First-principles data

r²SCAN gives tetragonal In2RuLaBa (P4/mmm, No. 123) an optical absorption per unit volume of a small spherical particle in water between 400 and 700 nm of 14 μm²/μm³ and an optical absorption per unit volume of a small spherical particle in water between 700 and 1350 nm of 7.3 μm²/μm³. r²SCAN predicts that hexagonal Ga5CuSc3 (P-62m, No. 189) has an optical absorption per unit volume of a small spherical particle in water between 400 and 700 nm of 12 μm²/μm³ and an optical absorption per unit volume of a small spherical particle in water between 700 and 1350 nm of 4.3 μm²/μm³. r²SCAN gives Sc4Co (I41/amd) an optical absorption per unit volume of a small spherical particle in water between 400 and 700 nm of 16 μm²/μm³ and an optical absorption per unit volume of a small spherical particle in water between 700 and 1350 nm of 5.9 μm²/μm³. r²SCAN predicts that L12 Rh3Zr has an optical absorption per unit volume of a small spherical particle in water between 400 and 700 nm of 11 μm²/μm³ and an optical absorption per unit volume of a small spherical particle in water between 700 and 1350 nm of 3.3 μm²/μm³. r²SCAN predicts that cubic Al2Nb4C (Fd-3m, No. 227) has an optical absorption per unit volume of a small spherical particle in water between 400 and 700 nm of 14 μm²/μm³ and an optical absorption per unit volume of a small spherical particle in water between 700 and 1350 nm of 4.1 μm²/μm³. r²SCAN gives La2Au3InGa4 (P-4m2) an optical absorption per unit volume of a small spherical particle in water between 400 and 700 nm of 16 μm²/μm³ and an optical absorption per unit volume of a small spherical particle in water between 700 and 1350 nm of 6.6 μm²/μm³. r²SCAN gives YRuGa (Pnma) an optical absorption per unit volume of a small spherical particle in water between 400 and 700 nm of 16 μm²/μm³ and an optical absorption per unit volume of a small spherical particle in water between 700 and 1350 nm of 5.0 μm²/μm³. r²SCAN gives Sc3Sb2S (P-3m1) an optical absorption per unit volume of a small spherical particle in water between 400 and 700 nm of 16 μm²/μm³ and an optical absorption per unit volume of a small spherical particle in water between 700 and 1350 nm of 7.0 μm²/μm³.